DFT results

- Ti2TaSb [P4/mmm, tetragonal], (110)-oriented surface, 4.9 Å thick: SOGGA (remark: doubtful: it includes the strain energy of another functional's geometry) E_surf 1.77 J m⁻²